{"compound": "α-cristobalite SiO2(101) with 4.9 single silanols per nm²", "system": "band of the Si-O stretch of OH bonded to Si (mixed with the motion of the slab's own bonds; bend of OH bonded to Si; the lower in wavenumber of 2 such; one mode per cell) at the reacting site after the step O-HfI3* + H → O-HfI2* + HI (earlier: HfI4 binds at O-H and loses I as HI), 1.6 nm² cell", "method": "DFT-PBEsol", "remark": "the product may have lower forms", "mean length of the stretching bonds [Å]": 1.652}